Computed values

[r2SCAN molecular dynamics] initially bare MgO(100), with O replaced by 2 Cl at 0.7 per nm², recoil ejection of MgCl from the surface, one trajectory at a recoil energy of 15.18 eV, collective outward-normal kick to MgCl including bridging ligands, 4 Mg-O and 3 Cl-Mg surface bonds, Mg 2.45 Å below the highest atom, 1.41 nm² cell, 0 K: sphere-integrated magnetic moment on the MgCl fragment after 7.74 fs = 0.00 μ_B, sphere-integrated magnetic moment on the MgCl fragment after 15.67 fs = 0.00 μ_B, sphere-integrated magnetic moment on the MgCl fragment after 23.95 fs = 0.00 μ_B, sphere-integrated magnetic moment on the MgCl fragment after 32.64 fs = 0.00 μ_B, sphere-integrated magnetic moment on the MgCl fragment after 43.32 fs = 0.00 μ_B, sphere-integrated magnetic moment on the MgCl fragment after 54.63 fs = 0.00 μ_B